DFT results

| crystal | space group | theory | calculated bandgap energy [eV] |
|---|---|---|---|
| In₃GaP₃As | No. 38 | HSE06 | 0.96 |